DFT results

Crystal, Symmetry, Method, Result
Zr6TaRh5, Immm, r²SCAN, nearest-neighbour Zr–Rh distance 2.82 Å; nearest-neighbour Zr–Ta distance 2.87 Å
Ir2NiCo, "I-4m2, #119", r²SCAN, nearest-neighbour Co–Ir distance 2.59 Å; nearest-neighbour Ni–Ir distance 2.59 Å
PuKCsCl6, "Cc, #9", r2SCAN+U, nearest-neighbour Pu–Cl distance 2.60 Å; nearest-neighbour K–Cl distance 3.31 Å; nearest-neighbour Cs–Cl distance 3.50 Å
AgScSnTe3, Cmcm, r2SCAN+rVV10, nearest-neighbour Ag–Te distance 2.73 Å; nearest-neighbour Sc–Te distance 2.98 Å; nearest-neighbour Sn–Te distance 3.23 Å
OsCrBiO6, "P-31c, #163", r2SCAN+U, nearest-neighbour Os–O distance 1.92 Å; nearest-neighbour Cr–O distance 1.96 Å; nearest-neighbour Bi–O distance 2.35 Å
Li2Mn3PuS6, C2/m, r²SCAN, nearest-neighbour Mn–S distance 2.57 Å; nearest-neighbour Li–S distance 2.67 Å; nearest-neighbour Pu–S distance 2.69 Å
PaHCl, "R-3m, #166", r2SCAN+rVV10, dNN(H–H) 2.27 Å; nearest-neighbour Pa–H distance 2.28 Å; nearest-neighbour Pa–Cl distance 2.82 Å
PdLa4Ge3, "Pmm2, #25", r²SCAN, dNN(Ge–Ge) 2.74 Å; nearest-neighbour Pd–Ge distance 2.75 Å; nearest-neighbour La–Pd distance 3.14 Å; nearest-neighbour La–Ge distance 3.15 Å
Co9SmSi4, "I4/mcm, #140", r²SCAN, dNN(Co–Co) 2.26 Å; nearest-neighbour Co–Si distance 2.29 Å; nearest-neighbour Sm–Co distance 3.12 Å
Ti3InMg2S8, "R-3m, #166", r²SCAN, nearest-neighbour Mg–S distance 2.42 Å; nearest-neighbour Ti–S distance 2.50 Å; nearest-neighbour In–S distance 2.62 Å
CsAgYCl5, C2/c, r2SCAN+rVV10, nearest-neighbour Ag–Cl distance 2.59 Å; nearest-neighbour Y–Cl distance 2.62 Å; nearest-neighbour Cs–Cl distance 3.39 Å
NdCoGe3, I4mm, r²SCAN, nearest-neighbour Co–Ge distance 2.27 Å; nearest-neighbour Nd–Ge distance 3.10 Å